Simulation summary

At the GW (G₀W₀@PBE) level, orthorhombic perovskite KNbO₃ (strained +0.75% in shear between [100] and [010]) shows a computed lowest direct bandgap of 4.072 eV. At the HSE06@PBE level, an atomically thin sheet of InSe (-1.5% equibiaxial in-plane strain) shows a computed Eg of 2.30 eV.